Computed values

Si2H6* → SiH3SiH2* + H* on Mo(110) already carrying 8.9 × 10¹⁴ Cl adatoms/cm², simulation cell of 1.12 nm² in the surface plane
functional: r2SCAN+rVV10//rev-vdW-DF2
remark: the same calculation in rev-vdW-DF2 missed its lab check on clean surfaces' barriers; the layer rearranges into a higher form than its reference, and a lower one may exist; an adsorbed state may be short-lived; the barrier may be far too high, as the top wasn't joined to the reactant; getting through the layer probably has a higher barrier; no saddle, as the path falls straight to the products
energy of the proposed path's top above the separately adsorbed products: 0.49 eV